Calculated properties

According to r2SCAN+U, a neutral Mn-site vacancy in monoclinic MnV2P2O8 (space group P2_1/c, #14) (under manganese-rich conditions) has a ΔEf of 1.58 eV. At the r2SCAN+rVV10 level, a neutral I-site vacancy in rhombohedral Ag3Rb2Cs7As2I6 (space group R-3m, #166) (under iodine-rich conditions) shows a ΔEf of 3.74 eV. At the r2SCAN level, a neutral O vacancy in SrHf(AsO4)2 (space group C2/m) (O-rich) shows a ΔEf of 1.91 eV. At the r2SCAN level, a neutral O-site vacancy in tetragonal WCa2TeO8 (space group I-4, #82) (under oxygen-rich conditions) shows a ΔEf of 1.29 eV. At the r2SCAN level, a neutral Ga-site vacancy in monoclinic Ga2Cu2TeSe3 (space group C2, #5) (under gallium-rich conditions) shows a ΔEf of 2.14 eV. According to r2SCAN+U, a neutral O vacancy in VSbO5 (space group C2/c) (O-rich) has a ΔEf of 2.83 eV. At the r2SCAN level, a neutral N-site vacancy in orthorhombic Re7Zr2N14 (space group C222_1, #20) (under nitrogen-rich conditions) shows a ΔEf of 0.58 eV. At the r2SCAN level, a neutral Al-site vacancy in AlHf2N MAX phase (under aluminum-rich conditions) shows a ΔEf of 3.41 eV.